Simulation summary

We ran hybrid DFT (HSE06) on a two-dimensional crystal of CdSn₂O₂Br₂ (C2/m) (3 layers) and found that its CBM depth below vacuum is 3.39 eV.